DFT results

When the (100) surface of TiV3 (P4/nmm) (4.5 Å film) is calculated with r2SCAN+rVV10, the specific surface energy is 2.57 J m⁻².